| crystal | symmetry | functional | remark | result |
|---|---|---|---|---|
| rhombohedral Ba3W2O9 | R-3c, no. 167 | DFT-r2SCAN | - | phonon frequency ω of the mode with the highest Raman intensity 860 cm-1; percent area of the most intense Raman band 32; absolute Raman efficiency of the dominant peak 260 ×10⁻⁹ per cm per sr; total Raman scattering efficiency 840 ×10⁻⁹ per cm per sr; orientationally averaged clamped-ion permittivity 3.91 |
| monoclinic Ga2TeSe2 | Cc, no. 9 | r2SCAN+rVV10 and r2SCAN | signs depend on the cell's orientation | piezoelectric matrix element d31 (strain-charge form) 0.6 pC/N; piezoelectric matrix element d32 (strain-charge form) -5.2 pC/N; piezoelectric matrix element d33 (strain-charge form) 4.2 pC/N; piezoelectric matrix element d35 (strain-charge form) -0.9 pC/N |